Calculated properties

MACE-MPA-0 (machine-learned potential) run on HfRu2Si2 (hafnium ruthenium silicide) (space group I4/mmm) finished: bulk modulus B = 201 GPa